Simulation summary

Fe6Zn [R-3m], (11-20) surface by r2SCAN meta-GGA → surface energy γ 2.25 J m⁻²
chalcopyrite LiGaTe2 [I-42d], (110) surface by r2SCAN meta-GGA → surface energy γ 0.33 J m⁻²
Mg5Rh6Sb(123) surface [Immm, No. 71] by r2SCAN meta-GGA → surface energy γ 1.72 J m⁻²
Ti5NbC5(010) surface [C2/m, No. 12] by r2SCAN meta-GGA → surface energy γ 1.74 J m⁻²